| compound | space group | functional | ΔHf [eV per atom] | observed |
|---|---|---|---|---|
| ordered Al0.75Ga0.25P | P-43m | PBEsol | -0.5 | - |
| Al2CuNi | P4/mmm | PBEsol | -0.5 | - |
| nitratine (sodium nitrate) | R-3c | PBE | -1.0 | formation enthalpy -467.9 kJ/mol, or -0.9699 eV/atom (298 K) |
| chalcopyrite NaPN2 | - | PET-MAD-S 1.6 (machine-learned potential) | -0.8 | - |